DFT results

Calculations on Cs2KSc3Hf2S10 in Cm with r²SCAN+rVV10 yield a ΔEf of -2.02 eV per atom.